First-principles data

Crystal; Case; Method; Remark; Result
clean Ni(111); ordered monolayer of the alkyne C14H26 (R-C≡CH → RCC* + ½ H2, R = dodecyl), 4.81 molecules/nm², 1 per cell; r2SCAN+rVV10 on rev-vdW-DF2 geometries; not checked against measurements; "reaction energy per molecule (from the uncoated surface and the gas, negative if favourable) -2.90 eV; work function of the uncoated surface 5.02 eV"
clean Pt(111); ordered monolayer of the amine C4H11N (R-NH2 → RNH2*, R = butyl), 3.75 molecules/nm², 1 per cell; optB88-vdW on rev-vdW-DF2 geometries; not checked against measurements; reaction energy per molecule (from the uncoated surface and the gas, negative if favourable) -1.48 eV
clean Ti(0001); ordered monolayer of the carboxylic acid C7H6O2 (R-COOH → RCOO* + ½ H2, R = phenyl), 4.49 molecules/nm², 2 per cell; optB88-vdW on rev-vdW-DF2 geometries; "not checked against measurements; r2SCAN+rVV10's magnetism here may be an artefact; a carboxylate has bent over, and binds through its carbon too; without spin, though the layer may be magnetic"; reaction energy per molecule (from the uncoated surface and the gas, negative if favourable) -5.43 eV
bare MgO(100); ordered monolayer of the amine C18H39N (R-NH2 → RNH2*, R = octadecyl), 4.55 molecules per nm², 2 per cell; optB88-vdW on rev-vdW-DF2 geometries; not checked against measurements; reaction energy per molecule (from the uncoated surface and the gas, negative if favourable) -2.81 eV
bare Re(0001); ordered monolayer of the carboxylic acid C9H18O2 (R-COOH → RCOO* + ½ H2, R = octyl), 5.08 molecules per nm², 1 per cell; r2SCAN+rVV10 on rev-vdW-DF2 geometries; not checked against measurements; "reaction energy per molecule (from the uncoated surface and the gas, negative if favourable) -2.18 eV; work function of the uncoated surface 5.16 eV"
clean β-Ga2O3(010) slab; ordered monolayer of the sulfonic acid C10H5F17O3S (R-SO3H → RSO3* + H*, R = 1H,1H,2H,2H-perfluorodecyl, H* on a surface anion), 1.46 molecules/nm², 1 per cell; r2SCAN+rVV10 on rev-vdW-DF2 geometries; "not checked against measurements; the uncoated surface has a lower, rebuilt form"; reaction energy per molecule (from the uncoated surface and the gas, negative if favourable) -4.58 eV
rutile GeO2, clean (110) surface; ordered monolayer of the sulfonic acid C6H6O3S (R-SO3H → RSO3* + H*, R = phenyl, H* on a surface anion), 2.8 molecules/nm², 1 per cell; rev-vdW-DF2; "not checked against measurements; sensitive to the slab's thickness"; "reaction energy per molecule (from the uncoated surface and the gas, negative if favourable) -2.55 eV; reaction energy per area (from the uncoated surface and the gas, negative if favourable) -7.1 eV/nm²"
bare monoclinic ZrO2(001) substrate; ordered monolayer of the sulfonic acid C6H6O3S (R-SO3H → RSO3* + H*, R = phenyl, H* on a surface anion), 2.48 molecules/nm², 2 per cell; BEEF-vdW on rev-vdW-DF2 geometries; "not checked against measurements; the surface may rebuild to a lower form; includes a rearrangement of the surface"; reaction energy per molecule (from the uncoated surface and the gas, negative if favourable) -2.35 eV
bare tetragonal SrTiO3(001), TiO2-ended; ordered monolayer of the alcohol C12H26O (R-OH → RO* + H*, R = dodecyl, H* on a surface anion), 4.95 molecules/nm², 3 per cell; r2SCAN+rVV10 on rev-vdW-DF2 geometries; "not checked against measurements; protons moved, so the layer isn't quite the equation's product"; reaction energy per molecule (from the uncoated surface and the gas, negative if favourable) -2.41 eV
bare (0001) surface of α-Al2O3; ordered monolayer of the carboxylic acid C12H25NO2 (R-COOH → RCOO* + H*, R = 11-aminoundecyl, H* on a surface anion), 5.11 molecules/nm², 1 per cell; BEEF-vdW on rev-vdW-DF2 geometries; not checked against measurements; reaction energy per molecule (from the uncoated surface and the gas, negative if favourable) -2.56 eV
clean Co(0001); ordered monolayer of the alcohol C12H26O (R-OH → RO* + ½ H2, R = dodecyl), 5.44 molecules/nm², 2 per cell; rev-vdW-DF2; not checked against measurements; "reaction energy per molecule (from the uncoated surface and the gas, negative if favourable) -1.59 eV; reaction energy per area (from the uncoated surface and the gas, negative if favourable) -8.7 eV/nm²; work function of the uncoated surface 5.23 eV"
bare GaN(10-10); ordered monolayer of the sulfonic acid C4H10O3S (R-SO3H → RSO3* + H*, R = butyl, H* on a surface anion), 3.04 molecules per nm², 1 per cell; rev-vdW-DF2; not checked against measurements; "reaction energy per molecule (from the uncoated surface and the gas, negative if favourable) -4.10 eV; reaction energy per area (from the uncoated surface and the gas, negative if favourable) -12.5 eV/nm²"